Calculated properties

FeNi2Co9N3 (P-3m1)
functional: PBEsol+SOC
density of states within about 0.4 eV of the Fermi level: 1.143 states/eV per atom
largest spin moment on one atom: 3.028 μB
largest orbital moment on one atom, in size: 0.076 μB